Task: estimate the r²SCAN result for lanthanum iridium copper silicide (La₂Ir₂CuSi₃) (Amm2, No. 38).
Answer: elastic constant (C44) 80.8 GPa, elastic constant (C55) 79.4 GPa and elastic constant (C66) 106 GPa

Task: estimate the r²SCAN result for Y3AsS2 (P-3m1).
Answer: elastic constant (C11) 163 GPa, elastic constant (C12) 47.6 GPa, elastic constant (C13) 65.5 GPa, elastic constant (C33) 144 GPa, elastic constant (C44) 76.9 GPa and elastic constant (C14) 26.9 GPa

Task: estimate the r²SCAN result for strontium zinc gallium germanide (SrZnGaGe₂) (I4̄m2, No. 119).
Answer: elastic constant (C11) 83.0 GPa, elastic constant (C12) 50.7 GPa, elastic constant (C13) 43.2 GPa, elastic constant (C33) 85.3 GPa, elastic constant (C44) 36.8 GPa and elastic constant (C66) 22.3 GPa

Q: What does r²SCAN give for Rh2IrS6 (C2/m)?
A: The elastic constant (C44) is 78.3 GPa, the elastic constant (C55) is 85.3 GPa, the elastic constant (C66) is 68.6 GPa, the elastic constant (C15) is -10.2 GPa, the elastic constant (C25) is 7.0 GPa and the elastic constant (C35) is -17.2 GPa.

Task: estimate the r2SCAN+U result for Mn2SnO4 (Imma).
Answer: elastic constant (C11) 196 GPa, elastic constant (C12) 85.1 GPa, elastic constant (C13) 121 GPa, elastic constant (C22) 264 GPa, elastic constant (C23) 118 GPa and elastic constant (C33) 192 GPa

Task: estimate the r²SCAN result for calcium platinum germanide (Ca₂Pt₂Ge) (C2/c, No. 15).
Answer: elastic constant (C11) 167 GPa, elastic constant (C12) 64.9 GPa, elastic constant (C13) 66.6 GPa, elastic constant (C22) 113 GPa, elastic constant (C23) 57.4 GPa and elastic constant (C33) 127 GPa

Task: estimate the r²SCAN result for intermetallic Y₂CuAl₂ (C2/m, No. 12).
Answer: elastic constant (C46) 0.1 GPa

Task: estimate the r2SCAN+U result for copper nickel rhodium oxide (Cu₃Ni₂RhO₆) (C2/m, No. 12).
Answer: elastic constant (C44) 23.1 GPa, elastic constant (C55) 23.5 GPa, elastic constant (C66) 53.5 GPa, elastic constant (C15) 2.6 GPa, elastic constant (C25) -2.8 GPa and elastic constant (C35) -1.5 GPa

Q: What does r²SCAN give for intermetallic Ag₅Zn₄Al (P4/mmm, No. 123)?
A: The elastic constant (C11) is 115 GPa, the elastic constant (C12) is 110 GPa, the elastic constant (C13) is 102 GPa, the elastic constant (C33) is 126 GPa, the elastic constant (C44) is 64.1 GPa and the elastic constant (C66) is 68.7 GPa.

Q: What does r²SCAN give for barium lanthanum rhodium oxide (Ba₃LaRh₂O₉) (P3̄m1, No. 164)?
A: The elastic constant (C11) is 224 GPa, the elastic constant (C12) is 103 GPa, the elastic constant (C13) is 98.9 GPa, the elastic constant (C33) is 173 GPa, the elastic constant (C44) is 65.3 GPa and the elastic constant (C14) is -2.7 GPa.

Task: estimate the r²SCAN result for platinum silver boride (Pt₂AgB₂) (I4/mmm, No. 139).
Answer: elastic constant (C11) 231 GPa, elastic constant (C12) 123 GPa, elastic constant (C13) 144 GPa, elastic constant (C33) 192 GPa, elastic constant (C44) 77.5 GPa and elastic constant (C66) 67.2 GPa

Task: estimate the r²SCAN result for Na₄ZnP₆O₁₈·6H₂O (P1̄, No. 2).
Answer: elastic constant (C44) 21.8 GPa, elastic constant (C55) 15.2 GPa, elastic constant (C66) 14.6 GPa, elastic constant (C14) -3.2 GPa, elastic constant (C15) 3.0 GPa and elastic constant (C16) 2.6 GPa